Crystal; Symmetry; System; Theory; Remark; Surface energy σ [J m-2]
Hf₅Sn₂(112) surface; C2/m, #12; -; r2SCAN; -; 1.52
Cd₅OS₄(118) surface; I4̄m2, #119; -; r2SCAN+rVV10; -; 0.73
V2FeGe; P42/mmc; (221) surface; r2SCAN; -; 2.22
Li₂CuZn₂(011̄8) surface; R3̄m, #166; -; r2SCAN; -; 0.92
Zr₆Ni₂N(101̄) surface; C2/m, #12; no spin; r2SCAN; -; 1.86
ZrFeSi(100) surface; Pnma, #62; -; r2SCAN; -; 2.60
MoTc₂B(011) surface; Cmcm, #63; -; r2SCAN; -; 3.28
half-Heusler LiZnN(111) surface; -; -; r2SCAN; may be polar; 1.15
CuGa₅O₈(311) surface; F4̄3m, #216; -; r2SCAN+rVV10; -; 1.22
MgZnGe2P4; I-4; (100) surface; r2SCAN; -; 0.88
Sc₂GeSe₄(110) surface; Fd3̄m, #227; -; r2SCAN; -; 0.48
NiTeO₄(111̄) surface; P2₁/c, #14; -; r2SCAN+U+rVV10; -; 1.29
Fe2CrAl; Fm-3m; (331) surface; r2SCAN; -; 2.44
Mg₂PtCu₃(101̄1) surface; R3̄m, #166; -; r2SCAN; -; 1.47
Li₂CuGa₂(011̄5) surface; R3̄m, #166; -; r2SCAN; -; 0.74
CsUF₆(145̄0) surface; R3̄, #148; -; r2SCAN+rVV10; -; 0.22